Relaxed structures from a DFT study of S substituting for Cu at the coincidence interface of Al-terminated θ-CuAl2(001) with N-terminated WC-type TaN(0001)

They can include metastable forms and reference structures, such as a clean host or a free molecule. Learned potentials proposed many of the starting structures, and made any amorphous part.

A slab (Al70Cu34N60STa45), relaxed in r2SCAN with the first 48 atoms held:
210
Lattice="6.0007 6.0007 0 -12.0015 6.0007 0 0 0 35.67" pbc="T T F"
Ta 0.441 1.294 13.439
Ta 2.414 3.296 13.401
Ta -6.003 5.741 13.444
Ta -8.792 6.501 13.379
Ta -3.972 7.672 13.428
Ta -4.737 10.483 13.443
Ta -2.379 2.1 13.466
Ta -5.167 2.895 13.484
Ta -0.363 4.107 13.478
Ta -3.17 4.881 13.535
Ta 4.445 5.267 13.467
Ta 1.62 6.073 13.479
Ta -1.151 6.881 13.515
Ta -6.811 8.509 13.485
Ta -2.006 9.705 13.464
N 0.851 2.896 14.829
N -1.916 3.66 14.823
N -4.884 4.519 14.79
N -7.643 5.353 14.808
N 0.045 5.705 14.819
N -10.351 6.089 14.806
N -2.757 6.54 14.824
N -5.588 7.357 14.766
N 2.057 7.645 14.844
N -8.462 8.091 14.787
N -3.585 9.213 14.848
N -1.157 0.886 14.882
N 2.834 4.846 14.869
N -6.291 10.122 14.871
N -0.752 8.518 15.038
Al -6.489 4.3 15.822
Al -5.239 8.851 15.843
Al -0.708 2.571 15.868
Al 3.184 6.413 15.864
Al -8.789 6.513 15.942
Al -2.411 8.03 15.896
Al -5.866 11.696 15.854
Al 2.431 3.262 15.98
Cu -4.394 6.072 15.993
Al 0.871 7.958 16.275
Cu -2.256 4.601 16.615
Al 0.235 5.35 16.665
Al -6.303 6.619 17.544
Al -4.516 4.263 17.617
Cu -1.063 0.654 17.703
Cu -2.762 2.56 17.84
Cu -3.429 9.233 17.809
Cu -8.434 8.206 17.868
N -1.25 0.968 6.515
N 0.751 2.969 6.51
N -2.046 3.766 6.535
N -4.841 4.563 6.535
N 2.753 4.971 6.513
N -7.643 5.363 6.508
N -0.045 5.766 6.534
N -10.449 6.167 6.499
N -2.842 6.563 6.536
N -5.645 7.365 6.512
N 1.955 7.767 6.533
N -8.447 8.169 6.498
N -0.841 8.562 6.533
N -3.644 9.365 6.512
N -6.45 10.17 6.506
Ta 0.403 1.316 7.564
Ta -2.394 2.114 7.592
Ta -5.192 2.912 7.6
Ta 2.405 3.318 7.561
Ta -0.393 4.114 7.589
Ta -3.191 4.912 7.605
Ta 4.405 5.317 7.573
Ta -5.994 5.714 7.578
Ta 1.607 6.115 7.591
Ta -8.796 6.516 7.553
Ta -1.191 6.912 7.603
Ta -3.994 7.715 7.579
Ta -6.795 8.516 7.566
Ta -1.992 9.714 7.578
Ta -4.796 10.516 7.564
N -1.177 0.893 9.141
N 0.822 2.896 9.135
N 2.827 4.899 9.139
N -7.568 5.285 9.136
N -10.377 6.09 9.124
N -5.57 7.291 9.14
N -8.372 8.095 9.124
N -3.567 9.287 9.14
N -6.373 10.092 9.133
N -1.975 3.694 9.162
N -4.768 4.488 9.163
N 0.027 5.695 9.161
N -2.765 6.486 9.165
N 2.027 7.694 9.161
N -0.768 8.487 9.162
Ta 0.423 1.292 10.541
Ta 2.426 3.294 10.534
Ta -8.775 6.49 10.524
Ta -6.774 8.494 10.546
Ta -4.773 10.489 10.542
Ta -2.374 2.093 10.57
Ta -5.172 2.892 10.581
Ta -0.375 4.094 10.568
Ta -3.172 4.889 10.588
Ta 4.429 5.293 10.554
Ta -5.972 5.692 10.555
Ta 1.628 6.094 10.569
Ta -1.17 6.891 10.585
Ta -3.97 7.686 10.554
Ta -1.968 9.687 10.557
N -1.175 0.89 11.993
N 0.82 2.891 11.977
N -1.981 3.698 12.025
N -4.779 4.498 12.027
N 2.835 4.899 11.992
N -7.58 5.293 11.98
N 0.025 5.701 12.018
N -10.387 6.095 11.968
N -2.764 6.479 12.026
N -5.591 7.309 11.982
N 2.022 7.7 12.018
N -8.379 8.102 11.964
N -0.774 8.499 12.023
N -3.571 9.291 11.986
N -6.373 10.095 11.997
Cu -10.689 7.286 17.717
Cu 2.161 6.392 18.09
Cu -0.375 3.382 18.174
Cu -6.946 3.891 18.2
Cu -3.781 6.675 18.225
Cu -6.074 9.117 18.19
Al -8.812 5.533 18.517
Al 3.87 4.608 18.902
Al -2.319 4.722 19.212
Al -1.674 7.642 19.168
Al -5.51 11.444 19.36
Al 0.296 5.64 19.538
Al 1.749 2.917 19.641
Al -4.368 2.495 19.719
Al -1.494 1.476 19.81
Al -5.578 5.447 19.801
Al -7.332 7.449 19.906
Al -4.379 8.572 19.903
Cu -6.505 3.326 20.624
Cu -0.511 3.553 20.65
Cu 2.447 6.297 20.602
Cu -9.584 6.595 20.594
Cu -3.481 6.386 20.674
Cu -6.488 9.537 20.729
Al -7.608 5.41 21.783
Al 4.487 5.478 21.837
Al 0.424 1.435 21.866
Al -2.636 2.511 21.948
Al -1.489 5.498 21.902
Al 0.423 7.363 21.941
Al -2.539 8.462 21.872
Al -4.462 10.462 21.898
Al -4.481 4.339 21.966
Al 1.49 4.429 22.017
Al -5.635 7.355 22.008
Al -8.61 8.545 22.074
Cu -6.557 3.427 23.056
Cu -0.562 3.463 23.061
Cu -3.53 6.425 23.062
Cu 2.422 6.449 23.12
Cu -9.577 6.432 23.181
Cu -6.518 9.461 23.244
Al -8.584 4.37 24.145
Al -5.747 11.624 24.067
Al -1.655 1.525 24.172
Al -2.609 4.353 24.244
Al 3.428 4.488 24.236
Al -5.596 5.453 24.213
Al -1.505 7.357 24.215
Al -4.494 8.435 24.206
Al 1.512 2.515 24.273
Al 0.424 5.448 24.343
Al -7.519 7.364 24.307
Al -4.576 2.396 24.387
Cu -6.639 3.358 25.519
Cu -0.487 3.35 25.505
Cu -3.504 6.464 25.494
Al -9.849 6.184 25.886
Al -6.408 9.64 25.936
Al 2.542 6.474 26.097
Cu 0.025 7.132 26.26
Cu -5.682 7.204 26.276
Al -2.917 8.787 26.283
Al -0.57 0.83 26.424
Cu -2.668 2.768 26.461
Al -4.594 4.385 26.496
Al -7.365 5.403 26.518
Al -1.705 5.27 26.644
Cu 3.245 4.2 26.663
Cu -8.115 7.814 26.696
Cu 1.437 2.389 26.794
Cu 0.85 4.911 26.864
Al -4.557 10.446 27.945
Al -3.762 6.596 27.998
Al -0.475 8.843 28.108
Al -0.488 3.33 28.154
Al 4.89 4.905 28.449
Al -6.397 8.177 28.51
S -2.959 8.717 28.64
Al -2.278 1.472 28.69
Al -0.338 6.213 28.746
Al 0.691 0.953 28.802
Al -3.226 4.046 28.798
Al -8.582 6.272 28.754
Al -5.919 5.366 28.88
Al 2.188 5.35 28.924
Al -9.113 8.86 28.85

A slab (Al70Cu34N60STa45), relaxed in r2SCAN with the first 48 atoms held:
210
Lattice="6.0007 6.0007 0 -12.0015 6.0007 0 0 0 35.67" pbc="T T F"
Ta 0.441 1.294 13.439
Ta 2.414 3.296 13.401
Ta -6.003 5.741 13.444
Ta -8.792 6.501 13.379
Ta -3.972 7.672 13.428
Ta -4.737 10.483 13.443
Ta -2.379 2.1 13.466
Ta -5.167 2.895 13.484
Ta -0.363 4.107 13.478
Ta -3.17 4.881 13.535
Ta 4.445 5.267 13.467
Ta 1.62 6.073 13.479
Ta -1.151 6.881 13.515
Ta -6.811 8.509 13.485
Ta -2.006 9.705 13.464
N 0.851 2.896 14.829
N -1.916 3.66 14.823
N -4.884 4.519 14.79
N -7.643 5.353 14.808
N 0.045 5.705 14.819
N -10.351 6.089 14.806
N -2.757 6.54 14.824
N -5.588 7.357 14.766
N 2.057 7.645 14.844
N -8.462 8.091 14.787
N -3.585 9.213 14.848
N -1.157 0.886 14.882
N 2.834 4.846 14.869
N -6.291 10.122 14.871
N -0.752 8.518 15.038
Al -6.489 4.3 15.822
Al -5.239 8.851 15.843
Al -0.708 2.571 15.868
Al 3.184 6.413 15.864
Al -8.789 6.513 15.942
Al -2.411 8.03 15.896
Al -5.866 11.696 15.854
Al 2.431 3.262 15.98
Cu -4.394 6.072 15.993
Al 0.871 7.958 16.275
Cu -2.256 4.601 16.615
Al 0.235 5.35 16.665
Al -6.303 6.619 17.544
Al -4.516 4.263 17.617
Cu -1.063 0.654 17.703
Cu -2.762 2.56 17.84
Cu -3.429 9.233 17.809
Cu -8.434 8.206 17.868
N -1.25 0.968 6.515
N 0.751 2.969 6.51
N -2.046 3.766 6.535
N -4.841 4.563 6.535
N 2.753 4.971 6.513
N -7.643 5.363 6.508
N -0.045 5.766 6.534
N -10.449 6.167 6.499
N -2.842 6.563 6.536
N -5.645 7.365 6.512
N 1.956 7.767 6.534
N -8.447 8.169 6.498
N -0.841 8.562 6.533
N -3.644 9.365 6.512
N -6.45 10.17 6.506
Ta 0.403 1.315 7.564
Ta -2.394 2.114 7.592
Ta -5.192 2.912 7.6
Ta 2.405 3.318 7.561
Ta -0.393 4.114 7.589
Ta -3.191 4.912 7.605
Ta 4.405 5.317 7.573
Ta -5.994 5.714 7.578
Ta 1.607 6.115 7.591
Ta -8.796 6.516 7.553
Ta -1.191 6.912 7.603
Ta -3.994 7.715 7.579
Ta -6.795 8.516 7.566
Ta -1.992 9.714 7.578
Ta -4.796 10.516 7.564
N -1.177 0.893 9.141
N 0.822 2.896 9.135
N 2.827 4.899 9.14
N -7.568 5.285 9.136
N -10.377 6.09 9.124
N -5.571 7.291 9.14
N -8.372 8.095 9.125
N -3.567 9.287 9.14
N -6.373 10.092 9.134
N -1.975 3.694 9.162
N -4.768 4.488 9.163
N 0.027 5.695 9.161
N -2.766 6.486 9.165
N 2.027 7.694 9.161
N -0.768 8.487 9.162
Ta 0.423 1.292 10.541
Ta 2.426 3.294 10.535
Ta -8.775 6.49 10.525
Ta -6.774 8.494 10.546
Ta -4.773 10.489 10.542
Ta -2.374 2.093 10.571
Ta -5.172 2.892 10.581
Ta -0.375 4.093 10.568
Ta -3.172 4.889 10.588
Ta 4.429 5.293 10.554
Ta -5.972 5.692 10.555
Ta 1.628 6.094 10.569
Ta -1.17 6.891 10.585
Ta -3.97 7.686 10.554
Ta -1.968 9.687 10.557
N -1.175 0.89 11.993
N 0.82 2.891 11.978
N -1.981 3.698 12.025
N -4.779 4.498 12.026
N 2.834 4.899 11.992
N -7.58 5.293 11.98
N 0.025 5.701 12.019
N -10.387 6.095 11.968
N -2.763 6.479 12.026
N -5.59 7.309 11.982
N 2.022 7.7 12.018
N -8.379 8.103 11.964
N -0.774 8.499 12.023
N -3.571 9.291 11.986
N -6.373 10.095 11.997
Cu -10.683 7.269 17.716
Cu 2.155 6.406 18.087
Cu -0.39 3.383 18.169
Cu -6.934 3.858 18.218
Cu -3.79 6.678 18.243
Cu -6.054 9.087 18.2
Al -8.795 5.525 18.517
Al 3.869 4.606 18.873
Al -2.34 4.725 19.235
Al -1.683 7.636 19.211
Al -5.505 11.438 19.34
Al 0.287 5.635 19.525
Al 1.73 2.931 19.601
Al -4.427 2.537 19.727
Al -1.521 1.486 19.799
Al -5.56 5.408 19.818
Al -7.305 7.425 19.905
Al -4.346 8.575 19.927
Cu -0.533 3.562 20.641
Cu 2.404 6.356 20.603
Cu -9.582 6.599 20.582
Cu -6.55 3.334 20.696
Cu -3.491 6.384 20.725
Cu -6.489 9.541 20.691
Al 0.417 1.479 21.811
Al -7.591 5.429 21.817
Al 4.439 5.483 21.76
Al -2.661 2.546 21.929
Al -1.493 5.502 21.944
Al -4.448 10.442 21.904
Al -4.521 4.361 22.042
Al 1.474 4.442 21.966
Al -5.618 7.34 22.023
Al 0.405 7.384 22.01
Al -2.539 8.427 21.957
Al -8.626 8.542 22.015
Cu -0.543 3.47 23.078
Cu -3.517 6.415 23.149
Cu 2.437 6.443 23.131
Cu -6.574 3.432 23.158
Cu -9.593 6.443 23.164
Cu -6.526 9.462 23.172
Al -5.864 11.707 23.88
Al -1.73 1.679 24.19
Al -8.594 4.369 24.165
Al 3.364 4.366 24.166
Al -4.473 8.414 24.226
Al 1.443 2.464 24.327
Al -2.575 4.377 24.285
Al 0.456 5.392 24.297
Al -5.642 5.51 24.309
Al -7.582 7.445 24.308
Al -4.57 2.502 24.353
Al -1.505 7.369 24.392
Cu -6.728 3.497 25.642
Cu -3.583 6.389 25.617
Cu -0.457 3.411 25.679
Al -9.93 6.103 25.697
Al -6.315 9.787 25.708
Al 2.545 6.438 25.91
Al -0.691 0.663 26.235
Cu 2.091 4 26.292
Cu -5.821 7.414 26.265
Al -3.329 9.33 26.585
Al -7.48 5.64 26.659
Cu -8.255 8.158 26.682
Cu 0.285 5.655 26.766
Cu 0.857 8.046 26.846
Al -4.892 4.674 26.869
Al -2.074 4.905 26.914
Cu -1.65 7.473 26.961
Cu 1.169 1.864 27.097
Al 4.142 4.784 27.691
S -3.198 2.907 27.757
Al -3.889 6.961 28.082
Al -0.916 9.404 28.279
Al -5.372 9.654 28.325
Al -0.046 3.613 28.363
Al -9.382 6.087 28.425
Al 0.008 0.474 28.846
Al -6.829 7.45 28.819
Al 2.591 2.954 28.855
Al 1.819 5.651 28.889
Al -0.858 6.28 28.997
Al -5.464 5.274 29.504
Al -2.325 1.592 29.556
Al -2.826 4.426 29.698

A slab (Al70Cu34N60STa45), relaxed in r2SCAN with the first 48 atoms held:
210
Lattice="6.0007 6.0007 0 -12.0015 6.0007 0 0 0 35.67" pbc="T T F"
Ta 0.441 1.294 13.439
Ta 2.414 3.296 13.401
Ta -6.003 5.741 13.444
Ta -8.792 6.501 13.379
Ta -3.972 7.672 13.428
Ta -4.737 10.483 13.443
Ta -2.379 2.1 13.466
Ta -5.167 2.895 13.484
Ta -0.363 4.107 13.478
Ta -3.17 4.881 13.535
Ta 4.445 5.267 13.467
Ta 1.62 6.073 13.479
Ta -1.151 6.881 13.515
Ta -6.811 8.509 13.485
Ta -2.006 9.705 13.464
N 0.851 2.896 14.829
N -1.916 3.66 14.823
N -4.884 4.519 14.79
N -7.643 5.353 14.808
N 0.045 5.705 14.819
N -10.351 6.089 14.806
N -2.757 6.54 14.824
N -5.588 7.357 14.766
N 2.057 7.645 14.844
N -8.462 8.091 14.787
N -3.585 9.213 14.848
N -1.157 0.886 14.882
N 2.834 4.846 14.869
N -6.291 10.122 14.871
N -0.752 8.518 15.038
Al -6.489 4.3 15.822
Al -5.239 8.851 15.843
Al -0.708 2.571 15.868
Al 3.184 6.413 15.864
Al -8.789 6.513 15.942
Al -2.411 8.03 15.896
Al -5.866 11.696 15.854
Al 2.431 3.262 15.98
Cu -4.394 6.072 15.993
Al 0.871 7.958 16.275
Cu -2.256 4.601 16.615
Al 0.235 5.35 16.665
Al -6.303 6.619 17.544
Al -4.516 4.263 17.617
Cu -1.063 0.654 17.703
Cu -2.762 2.56 17.84
Cu -3.429 9.233 17.809
Cu -8.434 8.206 17.868
N -1.25 0.968 6.515
N 0.751 2.969 6.51
N -2.046 3.766 6.535
N -4.841 4.563 6.535
N 2.753 4.971 6.513
N -7.643 5.363 6.508
N -0.045 5.766 6.534
N -10.449 6.167 6.499
N -2.842 6.563 6.536
N -5.645 7.365 6.512
N 1.955 7.767 6.533
N -8.447 8.169 6.498
N -0.841 8.562 6.533
N -3.644 9.365 6.512
N -6.45 10.17 6.506
Ta 0.403 1.316 7.564
Ta -2.394 2.114 7.592
Ta -5.192 2.912 7.6
Ta 2.405 3.318 7.561
Ta -0.393 4.114 7.589
Ta -3.191 4.912 7.605
Ta 4.405 5.317 7.573
Ta -5.994 5.714 7.578
Ta 1.607 6.115 7.591
Ta -8.796 6.516 7.553
Ta -1.191 6.912 7.603
Ta -3.994 7.715 7.579
Ta -6.795 8.516 7.566
Ta -1.992 9.714 7.578
Ta -4.796 10.516 7.564
N -1.177 0.893 9.141
N 0.822 2.896 9.135
N 2.827 4.899 9.139
N -7.568 5.285 9.136
N -10.377 6.09 9.124
N -5.571 7.291 9.14
N -8.372 8.095 9.124
N -3.567 9.287 9.14
N -6.373 10.092 9.134
N -1.975 3.694 9.162
N -4.768 4.488 9.163
N 0.027 5.695 9.161
N -2.766 6.486 9.165
N 2.027 7.694 9.161
N -0.768 8.487 9.162
Ta 0.423 1.292 10.541
Ta 2.426 3.294 10.534
Ta -8.775 6.49 10.525
Ta -6.774 8.494 10.546
Ta -4.773 10.489 10.542
Ta -2.374 2.093 10.57
Ta -5.172 2.892 10.581
Ta -0.375 4.094 10.568
Ta -3.172 4.889 10.588
Ta 4.429 5.293 10.554
Ta -5.972 5.692 10.555
Ta 1.628 6.094 10.569
Ta -1.17 6.891 10.585
Ta -3.97 7.686 10.554
Ta -1.968 9.687 10.557
N -1.175 0.89 11.993
N 0.82 2.891 11.977
N -1.98 3.698 12.025
N -4.778 4.498 12.026
N 2.835 4.899 11.992
N -7.58 5.293 11.98
N 0.025 5.701 12.018
N -10.387 6.095 11.968
N -2.763 6.479 12.026
N -5.59 7.309 11.982
N 2.022 7.699 12.018
N -8.379 8.103 11.964
N -0.774 8.499 12.023
N -3.571 9.291 11.986
N -6.373 10.095 11.997
Cu -10.691 7.291 17.706
Cu 2.166 6.391 18.091
Cu -0.369 3.371 18.172
Cu -6.945 3.894 18.204
Cu -3.775 6.677 18.22
Cu -6.074 9.119 18.194
Al -8.812 5.536 18.523
Al 3.869 4.602 18.907
Al -2.301 4.727 19.201
Al -1.663 7.642 19.163
Al -5.506 11.45 19.371
Al 0.307 5.634 19.546
Al 1.748 2.901 19.645
Al -4.367 2.485 19.723
Al -1.494 1.472 19.812
Al -5.577 5.444 19.799
Al -7.336 7.446 19.907
Al -4.379 8.562 19.909
Cu -6.499 3.321 20.634
Cu -0.517 3.546 20.648
Cu 2.458 6.276 20.605
Cu -9.576 6.581 20.617
Cu -3.468 6.379 20.657
Cu -6.482 9.533 20.725
Al -7.602 5.388 21.802
Al 0.43 1.427 21.869
Al -1.474 5.496 21.901
Al 4.503 5.471 21.852
Al -2.523 8.464 21.872
Al -4.446 10.445 21.929
Al -2.644 2.495 21.955
Al -4.494 4.328 21.974
Al 1.491 4.409 22.01
Al -5.656 7.327 22
Al 0.435 7.357 21.956
Al -8.607 8.523 22.09
Cu -3.526 6.417 23.027
Cu -6.553 3.419 23.089
Cu -0.571 3.454 23.067
Cu 2.436 6.424 23.129
Cu -9.558 6.429 23.2
Cu -6.529 9.449 23.229
Al -4.461 8.444 24.111
Al -5.695 11.607 24.109
Al -1.631 1.491 24.161
Al -2.641 4.337 24.216
Al -8.552 4.405 24.213
Al 3.41 4.434 24.222
Al -5.598 5.451 24.239
Al -1.512 7.367 24.237
Al 1.458 2.46 24.288
Al 0.428 5.407 24.31
Al -4.564 2.403 24.374
Al -7.541 7.36 24.387
Cu -3.515 6.466 25.421
Cu -0.535 3.33 25.534
Cu -6.619 3.348 25.55
Al -6.407 9.631 25.882
Al -9.869 6.077 26.122
Al 2.584 6.431 26.076
Cu 0.127 7.054 26.155
Cu -5.613 7.218 26.28
Al -0.549 0.838 26.404
Al -3.516 9.191 26.4
Cu -2.78 2.809 26.488
Al -1.683 5.338 26.544
Al -4.606 4.516 26.616
Cu 3.28 4.143 26.665
Al -7.324 5.306 26.709
Cu 1.51 2.4 26.802
Cu -7.989 7.718 26.849
Cu 0.862 4.836 26.88
Al -1.279 8.407 27.696
Al -3.506 6.96 27.93
Al -0.639 3.148 28.1
Al -6.942 10.989 28.356
Al -6.034 8.39 28.491
Al -4.237 10.455 28.593
Al -3.827 1.944 28.681
Al -0.333 5.894 28.74
Al 0.85 0.968 28.753
Al 2.406 5.322 28.815
Al -2.982 4.42 28.875
Al -5.613 5.695 28.888
Al -8.946 8.807 28.907
Al -8.236 6.244 29.064
S -0.064 8.034 29.61

A slab (Al70Cu35N60Ta45), relaxed in r2SCAN with the first 48 atoms held:
210
Lattice="6.0007 6.0007 0 -12.0015 6.0007 0 0 0 35.67" pbc="T T F"
Ta 0.441 1.294 13.439
Ta 2.414 3.296 13.401
Ta -6.003 5.741 13.444
Ta -8.792 6.501 13.379
Ta -3.972 7.672 13.428
Ta -4.737 10.483 13.443
Ta -2.379 2.1 13.466
Ta -5.167 2.895 13.484
Ta -0.363 4.107 13.478
Ta -3.17 4.881 13.535
Ta 4.445 5.267 13.467
Ta 1.62 6.073 13.479
Ta -1.151 6.881 13.515
Ta -6.811 8.509 13.485
Ta -2.006 9.705 13.464
N 0.851 2.896 14.829
N -1.916 3.66 14.823
N -4.884 4.519 14.79
N -7.643 5.353 14.808
N 0.045 5.705 14.819
N -10.351 6.089 14.806
N -2.757 6.54 14.824
N -5.588 7.357 14.766
N 2.057 7.645 14.844
N -8.462 8.091 14.787
N -3.585 9.213 14.848
N -1.157 0.886 14.882
N 2.834 4.846 14.869
N -6.291 10.122 14.871
N -0.752 8.518 15.038
Al -6.489 4.3 15.822
Al -5.239 8.851 15.843
Al -0.708 2.571 15.868
Al 3.184 6.413 15.864
Al -8.789 6.513 15.942
Al -2.411 8.03 15.896
Al -5.866 11.696 15.854
Al 2.431 3.262 15.98
Cu -4.394 6.072 15.993
Al 0.871 7.958 16.275
Cu -2.256 4.601 16.615
Al 0.235 5.35 16.665
Al -6.303 6.619 17.544
Al -4.516 4.263 17.617
Cu -1.063 0.654 17.703
Cu -2.762 2.56 17.84
Cu -3.429 9.233 17.809
Cu -8.434 8.206 17.868
N -1.25 0.968 6.515
N 0.751 2.969 6.51
N -2.046 3.766 6.535
N -4.841 4.563 6.535
N 2.753 4.971 6.513
N -7.643 5.363 6.508
N -0.045 5.766 6.534
N -10.449 6.167 6.499
N -2.842 6.563 6.536
N -5.645 7.365 6.513
N 1.955 7.767 6.534
N -8.447 8.169 6.498
N -0.841 8.562 6.533
N -3.644 9.365 6.512
N -6.45 10.17 6.506
Ta 0.403 1.316 7.564
Ta -2.394 2.114 7.592
Ta -5.192 2.912 7.6
Ta 2.405 3.318 7.561
Ta -0.393 4.114 7.589
Ta -3.191 4.912 7.605
Ta 4.405 5.317 7.573
Ta -5.994 5.714 7.578
Ta 1.607 6.115 7.591
Ta -8.796 6.516 7.553
Ta -1.191 6.912 7.603
Ta -3.994 7.715 7.579
Ta -6.795 8.516 7.566
Ta -1.992 9.714 7.578
Ta -4.796 10.516 7.564
N -1.177 0.893 9.141
N 0.822 2.896 9.135
N 2.827 4.899 9.14
N -7.568 5.285 9.136
N -10.377 6.09 9.124
N -5.571 7.291 9.14
N -8.372 8.095 9.125
N -3.567 9.287 9.14
N -6.373 10.093 9.134
N -1.975 3.694 9.162
N -4.768 4.488 9.164
N 0.027 5.695 9.161
N -2.766 6.486 9.165
N 2.027 7.694 9.161
N -0.768 8.487 9.162
Ta 0.423 1.292 10.541
Ta 2.426 3.295 10.534
Ta -8.775 6.491 10.525
Ta -6.774 8.494 10.546
Ta -4.773 10.489 10.542
Ta -2.374 2.093 10.571
Ta -5.172 2.892 10.581
Ta -0.375 4.094 10.568
Ta -3.172 4.889 10.589
Ta 4.429 5.293 10.554
Ta -5.972 5.692 10.555
Ta 1.628 6.094 10.569
Ta -1.17 6.891 10.585
Ta -3.97 7.686 10.554
Ta -1.968 9.688 10.557
N -1.175 0.89 11.993
N 0.82 2.891 11.977
N -1.981 3.698 12.025
N -4.778 4.498 12.027
N 2.835 4.899 11.992
N -7.58 5.293 11.98
N 0.025 5.701 12.018
N -10.387 6.095 11.968
N -2.763 6.479 12.026
N -5.59 7.309 11.982
N 2.022 7.7 12.018
N -8.379 8.103 11.964
N -0.774 8.499 12.023
N -3.571 9.29 11.986
N -6.373 10.096 11.997
Cu -10.686 7.294 17.733
Cu 2.152 6.393 18.092
Cu -0.379 3.386 18.178
Cu -6.939 3.883 18.198
Cu -3.773 6.676 18.22
Cu -6.073 9.113 18.188
Al -8.8 5.526 18.517
Al 3.878 4.613 18.89
Al -2.325 4.712 19.227
Al -1.67 7.646 19.177
Al -5.505 11.435 19.333
Al 1.742 2.956 19.634
Al 0.289 5.639 19.554
Al -4.358 2.483 19.727
Al -1.495 1.469 19.817
Al -5.567 5.451 19.801
Al -7.326 7.454 19.896
Al -4.373 8.575 19.905
Cu -6.494 3.333 20.616
Cu 2.448 6.276 20.613
Cu -9.597 6.617 20.557
Cu -0.521 3.547 20.667
Cu -3.467 6.394 20.666
Cu -6.483 9.545 20.714
Al -7.618 5.404 21.745
Al 0.418 1.444 21.881
Al -1.476 5.502 21.916
Al 4.494 5.478 21.859
Al 0.43 7.37 21.942
Al -2.529 8.486 21.872
Al -4.46 10.468 21.902
Al -2.638 2.492 21.962
Al -4.461 4.342 21.971
Al 1.475 4.418 22.032
Al -5.646 7.348 21.984
Al -8.616 8.553 22.047
Cu -3.516 6.442 23.05
Cu -6.553 3.449 23.062
Cu -0.563 3.458 23.096
Cu 2.417 6.42 23.149
Cu -9.582 6.465 23.116
Cu -6.534 9.465 23.219
Al -8.586 4.451 24.129
Al -4.491 8.466 24.115
Al -5.681 11.6 24.133
Al -1.618 1.481 24.152
Al 3.424 4.401 24.219
Al -5.631 5.511 24.158
Al -1.488 7.407 24.221
Al -4.583 2.45 24.33
Al -2.59 4.404 24.273
Al -7.588 7.4 24.334
Al 1.484 2.43 24.374
Al 0.379 5.403 24.358
Cu -3.44 6.574 25.485
Cu -0.562 3.317 25.566
Cu -6.657 3.356 25.582
Al 2.519 6.326 25.935
Al -6.38 9.652 25.983
Al -9.985 5.949 26.217
Cu 0.136 7.143 26.167
Cu -5.647 7.223 26.219
Cu -2.874 2.727 26.301
Al -3.212 9.053 26.268
Al -4.551 4.636 26.413
Al -0.685 0.832 26.476
Al -7.354 5.415 26.482
Cu 3.169 4.054 26.653
Al -1.656 5.375 26.734
Cu -8.108 7.7 26.778
Cu 1.379 2.331 26.92
Cu 0.768 4.848 26.957
Cu -4.972 2.849 28.002
Al -0.709 3.137 28.13
Al -3.595 6.979 28.071
Al -1.432 8.905 28.208
Al -4.424 10.062 28.41
Al -7.093 10.905 28.398
Al -2.821 1.459 28.525
Al -6.246 8.036 28.55
Al 0.185 6.629 28.614
Al -3.114 4.248 28.761
Al -5.726 5.255 28.817
Al -11.144 6.727 28.761
Al -8.392 5.857 28.902
Al 2.238 4.984 28.962
Al -8.96 8.55 28.963
